DFT results

r2SCAN+U predicts that monoclinic CrAgNaF6 in No. 15 has a V/N of 13.1 Å3/atom.

r2SCAN meta-GGA gives orthorhombic TaRbTe3 in No. 20 a V/N of 35.5 Å3/atom.